Computed values

## Ge₃LaRu [No. 107]
DFT (r2SCAN) results
remark: metallic, and in good metals electrons carry most of the heat
electronic thermal conductivity by Wiedemann Franz at 300 K: 27 W/(m K)
bulk over shear modulus: 2.00
longitudinal sound speed: 4.79 km/s
transverse sound speed: 2.62 km/s
mean sound speed: 2.93 km/s
Debye temperature: 321 K
minimum lattice thermal conductivity: 0.76 W/(m K)

## Mo₃Nb₄Ti [No. 47]
DFT (r2SCAN) results
remark: metallic, and in good metals electrons carry most of the heat
electronic thermal conductivity by Wiedemann Franz at 300 K: 39 W/(m K)
bulk over shear modulus: 3.34
longitudinal sound speed: 5.66 km/s
transverse sound speed: 2.62 km/s
mean sound speed: 2.95 km/s
Debye temperature: 343 K
minimum lattice thermal conductivity: 0.92 W/(m K)